According to LAK with a full core hole on r2SCAN geometries, an O atom (of a hydroxyl; neighbours Zn at 1.96 Å (which has 4 O), In at 2.17 Å (6 O); H at 0.983 Å; 0.98 Å from the defect) at interstitial H (charge +1; as a hydroxyl; nearest metals Zn at 2.3 Å, Ga at 2.4 Å, In at 2.5 Å, In at 2.8 Å and Zn at 3.0 Å) in amorphous InGaZnO4 (cooled at 3 K/ps) (1 eV broadening, energy scale calibrated to ZnO's measured peak) (remark: such values missed their lab check; a learned potential made the glass; includes a lasting rearrangement of the glass) has an onset of the O K-edge absorption (where the cross-section reaches 0.25 Mb) of 533.53 eV, a centroid of the O K-edge absorption (over 528 to 548 eV) of 538.96 eV, a peak energy of the O K-edge absorption (1st of 2 peaks) of 536.6 eV and a peak energy of the O K-edge absorption (2nd of 2 peaks) of 538.6 eV.